Computed values

PBEsol gives Sn5Ge2Pb3 [R3m] a ΔH_f of 0.19 eV atom⁻¹. PBEsol predicts that chromium tungsten phosphide (CrWP8) [C2] has a ΔH_f of -0.34 eV atom⁻¹. r2SCAN predicts that cesium dihydrogen phosphate [Fdd2] has a ΔH_f of -2.00 eV atom⁻¹. As measured, CsH2PO4 (P21/m) has a formation enthalpy of -374 kcal/mol (298 K). PBEsol predicts that NbIr3 [Pm-3m] has a ΔH_f of -0.63 eV atom⁻¹. PBEsol gives the Ta-Ni compound TaNi7 [I4/mmm] a ΔH_f of -0.18 eV atom⁻¹. AM05 predicts that yttrium iridium sulfide (Y4IrS3) [Cmmm] (remark: doubtful: it includes the strain energy of another functional's geometry) has a ΔH_f of -1.63 eV atom⁻¹. r2SCAN gives gallium carbide (Ga13C2) [R-3m] a ΔH_f of 0.15 eV atom⁻¹. r2SCAN+SOC gives the Sr-Ca-Cu compound SrCa3Cu4 [P3m1] (remark: doubtful: it includes the strain energy of another functional's geometry) a ΔH_f of -0.09 eV atom⁻¹. HSE06 predicts that CuFe2IO6 [R3] (remark: not the ground state; doubtful: it includes the strain energy of another functional's geometry) has a ΔH_f of -0.82 eV atom⁻¹. r2SCAN+rVV10 predicts that Sn3Ge5Se8 [P1] has a ΔH_f of -0.31 eV atom⁻¹. PBEsol gives NaLiHfTeO6 [R3] a ΔH_f of -2.16 eV atom⁻¹. PBEsol predicts that the Au-Li compound AuLi2 [Pnma] has a ΔH_f of -0.43 eV atom⁻¹.